{"compound": "Pt2In3", "space_group": "P-3m1", "method": "DFT (r2SCAN)", "DOS within ~0.4 eV of EF [states/eV per atom]": 0.231}
{"compound": "Zr2RhNiCu2In2", "space_group": "P-4m2", "method": "DFT (PBEsol)", "DOS within ~0.4 eV of EF [states/eV per atom]": 0.574}
{"compound": "La2ScPt4Ga3", "space_group": "P-4m2", "system": "neutral Pt-on-Ga antisite (8-fold site), 30-atom cell", "method": "hybrid DFT (HSE06)", "DOS within ~0.4 eV of EF [states/eV per atom]": 0.536}
{"compound": "ordered Ta0.8Nb0.2Ir", "space_group": "P4/mmm", "system": "Ti_Ta (site 2 of 2), substitution level 1/16", "method": "SG4", "DOS within ~0.4 eV of EF [states/eV per atom]": 0.789}
{"compound": "Zr7Te", "space_group": "Fm-3m", "system": "Br_Te, substitution level 1/4", "method": "DFT (r2SCAN)", "DOS within ~0.4 eV of EF [states/eV per atom]": 1.152}
{"compound": "FeNi14Si", "space_group": "P4/mmm", "system": "neutral Vac_Ni (site 4 of 5), 32-atom supercell", "method": "DFT (r2SCAN)", "DOS within ~0.4 eV of EF [states/eV per atom]": 0.925, "spin polarization near the Fermi level [%]": -62.22, "total spin moment per cell [μB]": 22.78, "largest local spin magnetic moment μ_spin [μB]": 3.174}
{"compound": "Mg2Au4Sn", "space_group": "C2/m", "system": "neutral Sn vacancy, 42-atom cell", "method": "DFT (r2SCAN)", "DOS within ~0.4 eV of EF [states/eV per atom]": 0.289}
{"compound": "1T-VS2", "space_group": "P-3m1", "system": "Te substituting for V, 11.1% Te", "method": "r2SCAN+D3(BJ)", "DOS within ~0.4 eV of EF [states/eV per atom]": 0.390, "spin polarization near the Fermi level [%]": 66.07, "total spin moment per cell [μB]": 8.464, "largest local spin magnetic moment μ_spin [μB]": 1.227}
{"compound": "CaCuPtGe2", "space_group": "I-4m2", "system": "Sr_Ca, substitution level 1/5", "method": "DFT (r2SCAN)", "DOS within ~0.4 eV of EF [states/eV per atom]": 0.421}
{"compound": "Mn15FeAl16", "space_group": "Fm-3m", "method": "HSE12s", "DOS within ~0.4 eV of EF [states/eV per atom]": 0.284, "spin polarization near the Fermi level [%]": -44.23, "largest local spin magnetic moment μ_spin [μB]": 3.836}
{"compound": "La2YSc", "space_group": "Cm", "system": "neutral La vacancy (site 2 of 2), 36-atom cell", "method": "DFT (r2SCAN)", "DOS within ~0.4 eV of EF [states/eV per atom]": 1.349}
{"compound": "MnAu5Al", "space_group": "P4/mmm", "method": "TASK", "DOS within ~0.4 eV of EF [states/eV per atom]": 0.276, "spin polarization near the Fermi level [%]": -3.18, "largest local spin magnetic moment μ_spin [μB]": 4.463}
{"compound": "MgTi2Sn", "space_group": "P4/mmm", "system": "neutral Vac_Mg, 32-atom supercell", "method": "DFT (r2SCAN)", "DOS within ~0.4 eV of EF [states/eV per atom]": 0.933}
{"compound": "Y2Ir3GaSi4", "space_group": "P-4m2", "method": "hybrid DFT (HSE06)", "DOS within ~0.4 eV of EF [states/eV per atom]": 0.375}
{"compound": "Ti3Cu4Al", "space_group": "Pmm2", "system": "Ge substituting for Al, 1 in 4", "method": "hybrid DFT (HSE06)", "DOS within ~0.4 eV of EF [states/eV per atom]": 0.416}
{"compound": "AgGa7", "space_group": "Fm-3m", "system": "neutral Ag vacancy, 32-atom cell", "method": "SOGGA", "DOS within ~0.4 eV of EF [states/eV per atom]": 0.398}
{"compound": "Pt4CuAg3Bi8", "space_group": "P-3m1", "method": "SOGGA", "DOS within ~0.4 eV of EF [states/eV per atom]": 0.389, "E_mix (ref. PtAgBi2 and PtCuBi2, both P-3m1) [meV atom⁻¹]": 9.919}
{"compound": "Hf2Ge", "space_group": "P-62m", "system": "Zr substituting for Hf (11-fold site), 1 in 18", "method": "OFR2", "DOS within ~0.4 eV of EF [states/eV per atom]": 0.512}
{"compound": "ordered In0.5Ga0.5Te", "space_group": "P3m1", "method": "rev-vdW-DF2", "DOS within ~0.4 eV of EF [states/eV per atom]": 0.048}
{"compound": "Y3GeTe2", "space_group": "Immm", "system": "neutral Te vacancy, 30-atom cell", "method": "DFT (PBEsol)", "DOS within ~0.4 eV of EF [states/eV per atom]": 0.366}
{"compound": "Cr2Pd4AgAu", "space_group": "I4/mmm", "method": "optB88-vdW", "DOS within ~0.4 eV of EF [states/eV per atom]": 0.875, "spin polarization near the Fermi level [%]": 66.91, "largest local spin magnetic moment μ_spin [μB]": 3.323}
{"compound": "Ru5AuGa6", "space_group": "Immm", "system": "neutral Vac_Ru (site 1 of 3), 24-atom supercell", "method": "HISS", "DOS within ~0.4 eV of EF [states/eV per atom]": 0.256}
{"compound": "purple plague (AuAl2)", "space_group": "Fm-3m", "system": "Ge_Al, substitution level 1/16", "method": "DFT (PBEsol)", "DOS within ~0.4 eV of EF [states/eV per atom]": 0.282}
{"compound": "Pt2Si", "space_group": "P31m", "system": "Au substituting for Pt (11-fold site), 1 in 18", "method": "HSE12", "DOS within ~0.4 eV of EF [states/eV per atom]": 0.090}